Within optB88-vdW, the (101̄0) Ti₃Ir₂Ge₃ surface (space group No. 189) (12.2 Å film) is found to have a WF of 4.9 eV.